{"compound": "α-cristobalite SiO2(101) with 4.9 OCH3 per nm²", "system": "etch step (*O)3Si(OCH3) + HCl(g) → (*O)2SiCl(OCH3) + *OH (HCl breaking the Si-O back bond), 1.63 nm² cell", "method": "r2SCAN+rVV10", "vacuum-referenced highest occupied eigenvalue of the slab prior to the step [eV]": -6.72, "vacuum-referenced lowest unoccupied eigenvalue of the slab prior to the step [eV]": -0.48, "out-of-plane dipole change per cell at the transition state (relative to the surface before reaction, positive outwards) [e Å]": -0.14}